DFT results

Task: estimate the transition-state theory on optB88-vdW//r²SCAN+rVV10 result for the reaction O-H* + ZrCl4 → O-ZrCl3* + HCl at a full inhibitor layer of aniline (bound by aniline + OH* → C6H6N* + H2O; 4.2 per nm²) on a-HfO<sub>2</sub> (6.7 OH/nm²) (1.19 nm² surface unit cell, gas-phase pressure of 10 Pa) (remark: not checked against measurements; one patch of a glass that a learned potential made; with estimated vibrations).
Answer: Arrhenius activation energy of the reaction from the adsorbed state (250 °C) 1.25 eV, log10 of the rate constant of the reaction from the adsorbed state in s⁻¹ (250 °C) 1.1, log10 of the reverse rate constant in s⁻¹ (250 °C) 1.3 and log10 of the reaction probability per collision (250 °C) -11.0